Computed values

The complex formed by a nitrogen antisite on the boron site and a boron vacancy (NB–VB) in h-BN (P6<sub>3</sub>/mmc, #194) (at the measured lattice, charge -2, spin 1/2, about C1 symmetry, nucleus: B with 3 N at 1.43 to 1.48 Å, 2.39 Å from the atom with the most spin) was studied in DFT-HSE06 (remark: in a test radical the isotropic part was over 25% off the all-electron value), where its smallest-magnitude principal value of the ¹¹B hyperfine tensor equals -3.82 MHz, its intermediate-magnitude principal value of the ¹¹B hyperfine tensor equals 8.33 MHz, its largest-magnitude principal value of the ¹¹B hyperfine tensor equals -10.4 MHz and its core polarisation term of the ¹¹B isotropic HFCC equals -7.99 MHz.